At the PET-OMat-S (machine-learned potential) level, Co6Pd (P-3m1, No. 164) shows a formation energy of 0.0 eV per atom.
According to DFT (PBE), KScZn2F8 (Cm, No. 8) has a formation energy of -2.8 eV per atom.
According to PET-OMat-S (machine-learned potential), ScGa3B3 (R3m, No. 160) has a formation energy of 0.3 eV per atom.
At the DFT (PBE) level, PdNiGe2 (Pmn21) (remark: doubtful: it includes the strain energy of another functional's geometry) shows a formation energy of -0.3 eV per atom.
At the PET-OMAD-S (machine-learned potential) level, ScGa3Al2N6 (P3m1, No. 156) shows a formation energy of -1.1 eV per atom.
According to DFT (PBE), Li2SrTa2Se7 (I4/mmm, No. 139) has a formation energy of -0.9 eV per atom.
According to DFT (PBE), CoNiSi4 (R-3m, No. 166) (remark: doubtful: it includes the strain energy of another functional's geometry) has a formation energy of -0.4 eV per atom.
At the PBE+U level, Pb3Cr2O7 (Cmc21, No. 36) shows a formation energy of -1.8 eV per atom.
At the DFT (PBE) level, Ba2ZrTiO6 (P4/mmm, No. 123) (remark: doubtful: it includes the strain energy of another functional's geometry) shows a formation energy of -3.2 eV per atom.
At the DFT (PBEsol) level, HfWO5 (Pmm2, No. 25) shows a formation energy of -2.7 eV per atom.
At the LAK level, PbSi4Ge5 (R3m, No. 160) (remark: doubtful: it includes the strain energy of another functional's geometry) shows a formation energy of 0.2 eV per atom.
According to DFT (PBE), TiMo3CN3 (P3m1, No. 156) has a formation energy of -0.5 eV per atom.